TiSnS3Se (P3m1), neutral Sn-on-Se antisite, 24-atom cell, from the pure elements
functional: PET-OMat-S (machine-learned potential)
remark: doubtful: it includes the strain energy of another functional's geometry
defect formation energy: 1.8 eV

BiSbTe3, neutral Bi-on-Sb antisite in a sheet, 20-atom cell, from the pure elements
functional: r2SCAN
remark: doubtful: it includes the strain energy of another functional's geometry
defect formation energy: -0.4 eV

MgZnTe2 (Pmn21), neutral Zn-on-Te antisite (next to 3 Mg and 1 Zn), 32-atom cell, from the pure elements
functional: PBE
defect formation energy: 3.6 eV

HfTa2NbC4 (C2/m), neutral Ta vacancy (VTa), 32-atom supercell, referenced to the pure elements
functional: r2SCAN
defect formation energy: 4.9 eV

ordered Ge0.3Si0.7 (P1), neutral H in an interstitial position (H_i), supercell size: 30 atoms, chemical potential limit: Ge-rich
functional: LDA
remark: doubtful: it includes the strain energy of another functional's geometry
defect formation energy: 1.2 eV

CoPt3Ge2Si2 (Pm), neutral Co-on-Si antisite (6-fold site), 32-atom cell, from the pure elements
functional: PBEsol
defect formation energy: 2.6 eV

Ti2CN (P4/mmm), neutral Ti vacancy (VTi) (next to 4 C and 2 N), 32-atom supercell, referenced to the pure elements
functional: PET-MAD-S 1.6 (machine-learned potential)
defect formation energy: 6.6 eV

ZrTe2 (P-3m1), neutral Zr vacancy, 27-atom cell, Zr-rich
functional: PET-OMAD-S (machine-learned potential)
remark: doubtful: it includes the strain energy of another functional's geometry
defect formation energy: 4.2 eV

ordered Ge0.5Si2.5N4 (Pm), neutral N vacancy (VN) (site 3 of 8), 28-atom supercell, referenced to the pure elements
functional: PET-OMat-S+D3(BJ) (machine-learned potential)
defect formation energy: 3.3 eV

TaInSe2 (P3m1), neutral Ta-on-Se antisite, 36-atom cell, from the pure elements
functional: PBEsol
defect formation energy: 4.4 eV

Ga6P5As (Pmm2), neutral P vacancy (VP) (site 1 of 3), 24-atom supercell, referenced to the pure elements
functional: PBEsol+D3
remark: doubtful: it includes the strain energy of another functional's geometry
defect formation energy: 3.4 eV

YPt2Si2 (P4/nmm), neutral Pt vacancy (VPt) (5-fold site), 30-atom supercell, referenced to the pure elements
functional: BLYP
remark: doubtful: it includes the strain energy of another functional's geometry
defect formation energy: 1.7 eV

ordered Hf0.5Ti0.5Se2 (P-3m1), neutral H in an interstitial position (H_i), 24-atom supercell, referenced to the pure elements
functional: PET-OMat-S (machine-learned potential)
remark: doubtful: it includes the strain energy of another functional's geometry
defect formation energy: 0.6 eV

schiavinatoite (BNbO4), neutral Nb vacancy (VNb), 36-atom supercell, referenced to the pure elements
functional: MACE-MPA-0 (machine-learned potential)
defect formation energy: 15.2 eV

ordered AlP0.875As0.125 (R3m), neutral Al vacancy (VAl) (site 4 of 8), 48-atom supercell, referenced to the pure elements
functional: MACE-MPA-0 (machine-learned potential)
defect formation energy: 4.0 eV

TiNi2Al3 (P-3m1), neutral Ni vacancy (VNi), 24-atom supercell, referenced to the pure elements
functional: PET-OMat-S (machine-learned potential)
defect formation energy: 1.4 eV

ordered Ta0.75Nb0.25C (Cmmm), neutral C vacancy (VC) (next to 1 Nb and 5 Ta), 32-atom supercell, referenced to the pure elements
functional: PBE
defect formation energy: 0.5 eV

Na2AgBi3S6 (P-1), neutral Bi vacancy (VBi) (site 1 of 2), 24-atom supercell, referenced to the pure elements
functional: PBE+D3(BJ)
remark: doubtful: it includes the strain energy of another functional's geometry
defect formation energy: 3.4 eV

TiSiC2 (R3m), neutral Ti interstitial (Ti_i), 28-atom supercell, referenced to the pure elements
functional: MACE-MPA-0 (machine-learned potential)
defect formation energy: 0.1 eV

ordered Sn0.75Ge0.25O2 (Pmmm), neutral H in an interstitial position (H_i), 24-atom supercell, referenced to the pure elements
functional: r2SCAN
defect formation energy: 0.9 eV

ordered Sc0.5Al0.5N (P4/mmm), neutral N vacancy (VN) (next to 4 Al and 2 Sc), 32-atom supercell, referenced to the pure elements
functional: PBEsol
remark: doubtful
defect formation energy: 3.4 eV

ordered Ga0.5Al0.5P0.5Sb0.5 (P3m1), neutral P vacancy (VP), 36-atom supercell, referenced to the pure elements
functional: MACE-MPA-0 (machine-learned potential)
defect formation energy: 2.2 eV

HfZr3CN3 (R3m), neutral antisite Hf on the Zr sublattice (HfZr) (site 3 of 3), 32-atom supercell, referenced to the pure elements
functional: r2SCAN
defect formation energy: -0.1 eV

NbCu2 (Fd-3m), neutral Cu vacancy, 24-atom cell, Cu-rich
functional: PBEsol
defect formation energy: 1.5 eV